{"compound": "ZnNH", "space_group": "Cc", "method": "r2SCAN", "density [g/cm³]": 4.28}
{"compound": "TbMgPd", "space_group": "P-62m", "method": "PBE", "volume [Å³/atom]": 22.0}
{"compound": "NaBi3O4I2", "space_group": "Cmcm", "method": "PBE", "formation energy [eV/atom]": -1.19}
{"compound": "As3O3Br3", "space_group": "P-31m", "method": "HSE06", "calculated least direct gap [eV]": 3.87}
{"compound": "CoThS3", "space_group": "Cmcm", "method": "r2SCAN", "largest atomic moment [μB]": 2.42, "magnetisation [T]": 0.00, "lead of parallel spins over the best other order [meV per magnetic atom]": -16}
{"compound": "K7Te8", "space_group": "P2/m", "method": "r2SCAN", "volume [Å³/atom]": 43.5}
{"compound": "PbNb5Se8", "space_group": "C2/m", "method": "r2SCAN", "remark": "the magnetic order is undecided", "largest atomic moment [μB]": 0.09, "magnetisation [T]": 0.01, "size of the spin polarisation at Fermi level [%]": 10, "lead of parallel spins over the best other order [meV per magnetic atom]": 1}
{"compound": "Zn2Be5Se2I10", "space_group": "P1", "method": "HSE06", "calculated band gap [eV]": 3.97}
{"compound": "NaNbO3", "space_group": "Pm-3m", "system": "compare: structure", "method": "LDA against the same structure", "energy in LDA above the lower structure in its try's report [meV per atom]": 35}
{"compound": "ordered W0.5Mo0.5F3", "space_group": "R-3", "method": "r2SCAN+U", "volume [Å³/atom]": 14.2}
{"compound": "ErAgTe2", "space_group": "P3m1", "method": "HSE06", "remark": "4f levels left out", "calculated band gap [eV]": 1.77}
{"compound": "BaPtTe2", "space_group": "Cmcm", "method": "HSE06", "calculated band gap [eV]": 0.76}
{"compound": "WTc3N3Cl9", "space_group": "Cm", "method": "r2SCAN+U+rVV10", "magnetic moment [μB/atom]": 0.00}
{"compound": "CuMg2Mn3O8", "space_group": "Cm", "method": "r2SCAN", "magnetic moment [μB/atom]": 0.71}
{"compound": "SbSeI", "space_group": "Pnma", "method": "r2SCAN", "density [g/cm³]": 5.03, "energy above competing phases [meV/atom]": 13, "cohesive energy [eV/atom]": 2.46, "measured": "density 5.8 g/cm³ (single crystal)"}
{"compound": "K2ZrSi3O9", "space_group": "P63/m", "method": "r2SCAN", "formation energy [eV/atom]": -3.06, "measured": "formation enthalpy -4569.9 kJ/mol, or -3.1576 eV/atom (wadeite, 298 K, drop-solution calorimetry)"}
{"compound": "ScNbAl2", "space_group": "I4/mmm", "method": "PBE", "density [g/cm³]": 4.48, "energy above competing phases [meV/atom]": 46, "cohesive energy [eV/atom]": 4.85, "states at Fermi level [per eV per atom]": 0.57}
{"compound": "Mn4O3", "space_group": "I222", "method": "r2SCAN", "volume [Å³/atom]": 12.8}
{"compound": "Zr6Ni16Ge7", "space_group": "Fm-3m", "method": "r2SCAN", "calculated band gap [eV]": 0.00}
{"compound": "MnCrBr4", "space_group": "P21212", "method": "a test of r2SCAN+U+rVV10's magnetic order (no splitting calculated)", "mean altermagnetic splitting in HSE06 [eV]": 0.000}
{"compound": "potassium dicyanamide", "space_group": "R3", "method": "r2SCAN+rVV10", "magnetic moment [μB/atom]": 0.00}
{"compound": "BaGa2Se4", "space_group": "Cccm", "method": "HSEsol", "volume [Å³/atom]": 28.3}
{"compound": "CsAg2F5", "space_group": "I41md", "method": "a study of an altermagnet's splitting in HSE06 (with r2SCAN's k-mesh correction)", "mean altermagnetic splitting in HSE06 [eV]": 0.039}
{"compound": "Ta3SI7", "space_group": "P-3m1", "method": "r2SCAN+rVV10", "volume [Å³/atom]": 30.7}